First-principles data

According to PBEsol, a neutral O vacancy defect (Vac_O) in YRuPO (space group No. 129) (32-atom cell) has a density of states within about 0.4 eV of the Fermi level of 0.281 states/eV per atom.